NbZrN2 [P-6m2] / GGA-PBEsol / density of states N(E) averaged over approximately EF ± 0.2 eV: 0.377 states/eV per atom
CuCoNi2 [F-43m] / DFT-LDA / total magnetic moment per atom: 0.64 Bohr magnetons per atom
Lu2ScZn9 [P-3m1] / PET-OMAD-S (machine-learned potential) / bulk modulus K: 77 GPa
LaHg [Pm-3m], with the lattice vectors of LaZn / DFT-LDA / calculated bandgap energy: 0.00 eV
PbCdSSe [R3m] / LDA (VWN) / hole effective mass (harmonic mean over directions): 0.509 m_e
Cr3TaCN3 [P3m1], uniaxial strain ε = +1.6% along [0001] / r²SCAN (remark: without LO-TO splitting) / highest phonon wavenumber at q = 0 (without LO–TO splitting): 728 cm^-1
ordered W0.5Mo0.5SSe [P-6m2], uniaxial strain ε = +1% along [1-100] / GFN1-xTB (tight binding) (remark: doubtful: it relaxed to a cell whose proportions differ from the given one's by over 8%) / electron effective mass m*: 0.82 m_e
In3PAs2 [C222] / BLYP (remark: doubtful: it includes the strain energy of another functional's geometry) / energy difference ΔE with respect to the I-4m2 ordered configuration: -0.374 meV atom⁻¹
AlGa2SbAs2 [P3m1], +2% biaxial strain in the (10-10) plane / GGA-PBEsol / E_strained − E_unstrained: 7.141 meV atom⁻¹ / mean biaxial stress (tension positive): 2.390 GPa
ordered Mg0.25Zn0.25Cd0.5O [Cmc2_1], under biaxial strain of -1.2% in the (010) plane / CHGNet 0.3.0 (machine-learned potential) / E_strained − E_unstrained: 1.410 meV atom⁻¹ / mean biaxial stress (tension positive): -1.250 GPa
SnO2 [P42/nmc] / GW (G₀W₀@PBE) / calculated bandgap energy: 1.93 eV; vs observed: SnO2 (P42/mnm): band gap 3.47 eV (298 K)
ordered Sn0.2Si0.8C [P3m1], +4.5% strain along [11-20], no Poisson relaxation / rSCAN / calculated bandgap energy: 1.12 eV
rhombohedral GeSe / PET-OMAD-S (machine-learned potential) / modulus of rigidity (Hill average): 26.41 GPa / Hill-averaged Young's modulus: 65.05 GPa / elastic modulus C11: 98.68 GPa / elastic modulus C12: 27.07 GPa / elastic modulus C13: 29.31 GPa / elastic modulus C33: 37.23 GPa
ordered MoS1.5Se0.5, 2D form, uniaxial strain εxx = -1.5%, x ∥ shortest lattice vector / HSE06@PBE (remark: doubtful) / valence band maximum below the vacuum level: 5.68 eV
VO2 [I4/m] / GGA-PBEsol / total magnetic moment per atom: 0.33 Bohr magnetons per atom
MgZn2O3 [P6_3mc], under biaxial strain of +1% in the (10-10) plane / CHGNet 0.3.0 (machine-learned potential) / cell volume per atom: 12.5 Å^3/atom
ordered NaLiS0.5Se0.5 [R3m] / SevenNet-0 (machine-learned potential) / cell volume per atom: 21.5 Å^3/atom
ordered AlAs0.5P0.5 [R3m] / MACE-MPA-0+D3(BJ) (machine-learned potential) (remark: without LO-TO splitting) / highest phonon wavenumber at q = 0 (without LO–TO splitting): 412 cm^-1
ordered W0.5Mo0.5S2, 2D form, uniaxial strain εxx = -1.5%, x ∥ shortest lattice vector / GGA-PBE / lateral strain ε_lat (in-plane): 0.338 %
TiTaSi2 [Pmm2] / GGA-PBEsol / heat of formation: -0.46 eV per atom
ordered BaZr0.5Ti0.5O3 [Fm-3m] / DFT-LDA / cell volume per atom: 13.2 Å^3/atom
Pb2HfZrO6 [Fm-3m] / HSE / calculated lowest direct band-gap energy E_dir: 3.489 eV
ordered SnSe0.5Te0.5, 2D form, isotropic in-plane strain of +2% / GGA-PBEsol / E_strained − E_unstrained: 8.645 meV atom⁻¹ / avg. in-plane σ2D (tension > 0): 1.399 N/m
SnPbO2 [P4mm], -3% biaxial strain in the (001) plane / PBE+D3(BJ) / a: 3.801 angstrom / c-axis length: 5.018 angstrom / ρ: 8.196 g/cm^3 / ⟨dNN⟩: 2.226 angstrom / min. Sn–1NN distance: 2.188 angstrom / d_max from Sn to its first coordination shell: 2.188 angstrom
SnS2, sheet, +4% uniaxial strain along a shortest lattice vector, other dimensions held / r2SCAN+D3(BJ) / E_strained − E_unstrained: 13.99 meV atom⁻¹ / in-plane uniaxial stress (+ tensile, − compressive): 2.745 N/m
TiVO4 [Cmmm] / SCAN (remark: doubtful: it includes the strain energy of another functional's geometry) / heat of formation: -2.99 eV per atom
B1 LaSb, under biaxial strain of +1% in the (001) plane / GGA-PBE / E_strained − E_unstrained: 2.789 meV atom⁻¹ / mean biaxial stress (tension positive): 1.288 GPa
NaLuTi2O6 [Amm2], at 5 GPa / HSE / calculated bandgap energy: 3.95 eV
PbSnO3 [P4mm] / rev-vdW-DF2 / electron effective mass m*: 0.26 m_e
Ag5BiMnO6 [P-31c] / PBE+U / total magnetic moment per atom: 0.00 Bohr magnetons per atom
Bi2Te2S, sheet / GGA-PBE / hole effective mass (harmonic mean over directions): 0.360 m_e
ordered In0.75Ga0.25As [P-43m] / PET-OMat-S (machine-learned potential) / empirically predicted hardness HV: 4.064 GPa / longitudinal wave speed cL in a polycrystal: 4.060 km/s / shear sound speed (polycrystalline): 2.261 km/s / Debye temperature from elastic constants: 246.4 K